Calculated properties

HSE gives SnGe₂STe₂ (No. 164) (under an applied pressure of 1 GPa) a calculated Eg of 0.0 eV.

vdW-DF-cx gives NbTa₃O₁₀ (No. 8) (biaxially strained by +1.6% in the (001) plane) a calculated Eg of 1.7 eV.

GGA-PBEsol predicts that InK₂CsBr₄ (No. 139) (under an applied pressure of 1 GPa) has a calculated Eg of 2.3 eV.

TPSSh predicts that C₂₂H₁₇N (No. 5) (under an applied pressure of 1 GPa) has a calculated Eg of 3.5 eV.

evGW0@r²SCAN predicts that Sn₃GeS₄Se₄ (No. 10) has a calculated Eg of 1.4 eV.

HSE predicts that Al₆Pd₂CaSr (No. 38) has a calculated Eg of 0.0 eV.

HSE gives Ni₂F₅ (No. 15) a calculated Eg of 0.0 eV.

DD-RSH-CAM gives Sr₅N₂Se₂ (No. 12) a calculated Eg of 1.8 eV.

TASK gives Zn₄Pd₃Mn (No. 123) a calculated Eg of 0.0 eV.

r²SCAN gives Ru7Pb3 (C2/m) a calculated Eg of 0.0 eV.

DFT-LDA gives C₄H₇BrClNS₂ (No. 9) a calculated Eg of 2.4 eV.

DFT-LDA predicts that In₁₂Mn (No. 204) has a calculated Eg of 0.0 eV.

HSE predicts that AlCu₂Ti (No. 225) (biaxially strained by +2.4% in the (111) plane) has a calculated Eg of 0.0 eV.

HISS+SOC gives C7H8O2Te (P-1) (at 2 GPa) a calculated Eg of 2.8 eV.

r²SCAN gives Ni₅Sc₄Y (No. 123) a calculated Eg of 0.0 eV.

HSE predicts that NbCoCu4 (F-43m) (-1.5% biaxial strain in the (001) plane) has a calculated Eg of 0.0 eV.

B1WC predicts that Sn₂HfSSe₅ (No. 156) (uniaxial [11̄00] strain of +1.5%) has a calculated Eg of 1.4 eV.

N12-SX predicts that PbLi₂GeS₃Se (No. 36) (Cm-ordered, unlike-pair fraction 39%) has a calculated Eg of 3.0 eV.

B3PW91 gives chalcopyrite SnCdP₂ a calculated Eg of 1.5 eV. When it is measured, the band gap is 1.17 eV (chalcopyrite, direct, lowest interband transition A).

HSE gives AlGa₃N₃P (No. 46) a calculated Eg of 0.2 eV.

DD-RSH-CAM gives Ca₂KCsSb₂ (No. 99) (keeping the CsKCa₂Bi₂ lattice) a calculated Eg of 2.3 eV.

PBE0-1/3 gives orthorhombic Bi₂Se₃ (No. 62) (shear strain of +1.5% between the [010] and [001] directions) a calculated Eg of 2.6 eV. In experiments on unstrained Bi2Se3 (tetradymite, R-3m), the band gap is 0.27 eV (298 K).

N12 predicts that Sr2Os4GeP3 (Amm2) (at 3 GPa) has a calculated Eg of 0.0 eV.

GW (G₀W₀@r²SCAN) predicts that Ga7P4As3 (R3m) has a calculated Eg of 1.9 eV.